First-principles data

monoclinic ZrO₂, Ir dopant on a Zr site, total magnetization (μB): 1 for q = 0, 0 for q = -1 | r2SCAN (remark: such energies were too low in their lab check) | photon energy of vertical emission on electron capture at charge 0, if radiative: 1.38 eV | vertical absorption energy for exciting an electron from the defect at charge -1 to the conduction band: 2.89 eV
SiH₃N(CH₃)₂* ⟶ N(CH₃)₂* + SiH₃* on Co/Si-terminated CoSi(100) with an iPr-amd areal density of 1.3 per nm², 1.56 nm² cell, iPr-amd: N,N'-diisopropylacetamidinate | harmonic transition-state theory on RPBE//rev-vdW-DF2 (remark: it may split as it lands; the program warned about an electronic state; only an estimate, as no saddle converged; may be too fast, as any rise to the separated fragments isn't counted; the reactant is unbound in this method, so this means little) | base-10 logarithm of the forward reaction rate constant in s⁻¹ at 200 °C: 2.4 | base-10 logarithm of the forward reaction rate constant in s⁻¹ at 300 °C: 4.3 | base-10 logarithm of the forward reaction rate constant in s⁻¹ at 400 °C: 5.6
product complex of the gas-phase reaction Hf(MeCp)2(CH3)2 + Si(OH)(CH3)(OSiH3)2 → Hf(OSi(CH3)(OSiH3)2)(MeCp)(CH3)2 + MeCpH, singlet; second reactant: a molecular model of a silanol beside a methyl; surface modeled: a low-k organosilicate; MeCpH: 1-methylcyclopentadiene | ωB97X-D3(BJ) | r_H–C (bond formed during the reaction): 1.10 Å | H-C MBO (bond formed on reaction): 0.90
perovskite BaTiO3 with 2 In for Ti and 1 O vacancy in 8 formula units, lowest arrangement found, stress-free, space group P1, pseudocubic axes a ≤ b ≤ c, single domain at 0 K and fixed strain | PBEsol (remark: the same calculation in r2SCAN+rVV10 missed its lab check; the cell is polar, so this may be a frozen ferroelectric's response) | c-axis large-signal dielectric constant κ for a ±1 MV/cm field swing: 36.5 | field-induced polarisation along c at 1 MV/cm, stiffer sense: 2.69 μC cm⁻² | stored energy density at 1 MV/cm along c (stiffer field polarity): 1.32 J/cm³ | field-induced polarization at 1 MV/cm along c (softer field polarity): 3.60 μC cm⁻² | U_stored (E = 1 MV/cm, E ∥ c, softer polarity): 1.98 J/cm³
amorphous Ga-Zn oxide (Ga:Zn = 1:1), Zn atom (bonded to 4 O at 1.92 to 2.13 Å), defect-free, quenched sample 5 | HSE06 on r2SCAN geometries (remark: such values missed their lab check; a learned potential made the glass; the sign means little, as η is near 1) | ⁶⁷Zn quadrupolar coupling constant C_Q: -13.9 MHz
wurtzite GaN in P63mc, Mn on Ga's site next to interstitial Be, charge +1, spin 5/2, about Cs symmetry, nucleus: Ga with 4 N at 1.91 to 1.96 Å, 3.18 Å from the atom with the most spin, mean of 2 alike | DD-PBE0 on HSE06 geometries | ⁶⁹Ga quadrupole coupling constant: 9.78 MHz | N↑ − N↓ in the atom's Voronoi cell: 0.009 electrons
anatase TiO2 in I41/amd, Co on Ti's site, net spin 2 μB at charge +1 and 1 μB at charge 0 | HISS (remark: the same atoms are lower as another defect; a lower electronic state was found; the host also self-traps holes; such values missed their lab check) | vertical optical transition energy for hole ionization at q = +1: 2.82 eV
adsorbate-free Co (0001) facet, I atom (bonded to 3 Co of the surface) of reacted HI (split into I (on Co) and H (on Co)), at a coverage of 1.19/nm² | r2SCAN+rVV10 (remark: other products may be lower) | minimum I–Co bond distance to the substrate: 2.62 Å | d_max(I–Co) to the surface: 2.63 Å | vertical distance above the highest heavy atom of the adsorbate-free surface: 2.2 Å
adsorbed H atom on CH₂CHCH₂-precovered Rh(211), CH₂CHCH₂ precoverage 2.8 × 10¹⁴ cm⁻², lateral cell area: 1.07 nm² | r2SCAN+rVV10//rev-vdW-DF2 (remark: the same calculation in rev-vdW-DF2 missed its lab check on clean surfaces; the slab's lower magnetic state isn't used) | energy of formation from H₂(g): -0.57 eV | ΔΔE_ads vs. clean surface (positive = weaker binding): 0.11 eV
AlN in F-43m, cleavage on the (111) plane, cut between atomic planes 1.89 Å apart, with Al outermost on one side and N on the other | HSE06 on r2SCAN geometries (remark: not checked against measurements; may depend on the slab's thickness) | relaxed work of separation W_sep in the 1×1 surface cell (both surfaces combined): 7.68 J/m^2
gaseous Zn(OH)(iPr-amd), name: (N,N'-diisopropylacetamidinato)(hydroxo)zinc | binary-encounter-Bethe (BEB) theory on G0W0 levels//ωB97X-D3(BJ) (remark: not checked against measurements) | Maxwellian electron-impact ionization rate coefficient at Te = 2 eV: 7.9e-16 m³/s | Maxwellian electron-impact ionization rate coefficient at Te = 3 eV: 5.9e-15 m³/s | Maxwellian electron-impact ionization rate coefficient at Te = 5 eV: 3.8e-14 m³/s | Maxwellian electron-impact ionization rate coefficient at Te = 10 eV: 2e-13 m³/s
NH₃-mediated hydrolytic cleavage of the Ge–H bond of GeH₃-H in water, 1 M etchant, +3 explicit H2O, direct reaction, no adduct formed | r2SCAN-D4/SMD//B3LYP-D4 (remark: this method missed its lab check; ωB97M-V's barriers for Ge and SiGe are far above those from measured etch rates) | free energy of activation ΔG_act (25 °C, max. rise from reactants or any prior minimum): 127.7 kJ mol⁻¹ | log10 of the pseudo-first-order Eyring rate constant per bond in s⁻¹ at 25 °C and 1 mol/L etchant: -9.6